Calculated properties

BLYP predicts that SrRuO3 (monostrontium ruthenate) (No. 74) has a net magnetic moment μ of 0.38 μ_B/atom. Experiment gives SrRuO3 (GdFeO3-type orthorhombic perovskite, Pnma) a saturation moment per atom of 0.32 μB (approximate).
r2SCAN meta-GGA gives Ce2O2S (No. 164) (+3% (0001) biaxial strain) a net magnetic moment μ of 0.40 μ_B/atom.
DFT (PBEsol) gives SnReTe4 (No. 12) a net magnetic moment μ of 0.15 μ_B/atom.
DFT (PBEsol) gives FeCr2S4 (Fd-3m) (remark: not the ground state) a net magnetic moment μ of 1.19 μ_B/atom. Experiment gives it a saturation moment per atom of 0.214 μB (spinel).
r2SCAN meta-GGA gives Ba3IrO6 (No. 12) a net magnetic moment μ of 0.30 μ_B/atom.
DFT-LDA gives BaYCrNiO5 (No. 99) a net magnetic moment μ of 0.29 μ_B/atom.
rSCAN gives CrNi2 (No. 69) a net magnetic moment μ of 0.17 μ_B/atom.
DFT-LDA predicts that LaRuMnSi2 (No. 119) has a net magnetic moment μ of 0.37 μ_B/atom.
PBEsol+SOC predicts that MnCo4Al2Cd (No. 47) has a net magnetic moment μ of 0.55 μ_B/atom.
TASK gives TiCr2AlC2 (P63/mmc) (+2% uniaxial strain along [0001]) a net magnetic moment μ of 0.63 μ_B/atom.
HSE06 hybrid DFT gives GdH3 (gadolinium(III) hydride) (No. 194) (+1% (0001) biaxial strain) a net magnetic moment μ of 1.75 μ_B/atom.
HSE06 hybrid DFT gives MoMnTe4 (No. 164) a net magnetic moment μ of 0.55 μ_B/atom.